* orthorhombic PrRu2B2 [Fddd, no. 70]: r²SCAN mean Bader charge (Pr) 1.64 e, mean Bader charge (Ru) -0.46 e, mean Bader charge (B) -0.36 e
* monoclinic Rb2ThF7 [C2/c, no. 15]: r²SCAN mean Bader charge (Rb) 0.92 e, mean Bader charge (Th) 3.03 e, mean Bader charge (F) -0.70 e
* monoclinic K2EuO3 [C2/c, no. 15]: r²SCAN mean Bader charge (K) 0.81 e, mean Bader charge (Eu) 2.05 e, mean Bader charge (O) -1.23 e
* tetragonal Hf3Fe2Rh [P4/mmm, no. 123]: r²SCAN mean Bader charge (Hf) 1.37 e, mean Bader charge (Fe) -1.28 e, mean Bader charge (Rh) -1.55 e
* monoclinic ZrZn11Ga [C2/m, no. 12]: r²SCAN mean Bader charge (Zr) 1.40 e, mean Bader charge (Zn) -0.11 e, mean Bader charge (Ga) -0.24 e
* tetragonal CsLi2SbS4 [I-42m, no. 121]: r²SCAN+rVV10 mean Bader charge (Cs) 0.78 e, mean Bader charge (Li) 0.91 e, mean Bader charge (Sb) 1.68 e, mean Bader charge (S) -1.07 e
* orthorhombic La4BiNSe2 [Cmcm, no. 63]: r²SCAN+rVV10 mean Bader charge (La) 1.60 e, mean Bader charge (Bi) -1.71 e, mean Bader charge (N) -1.70 e, mean Bader charge (Se) -1.49 e
* cubic ScMg3 [Fm-3m, no. 225]: r²SCAN mean Bader charge (Sc) 0.77 e, mean Bader charge (Mg) -0.26 e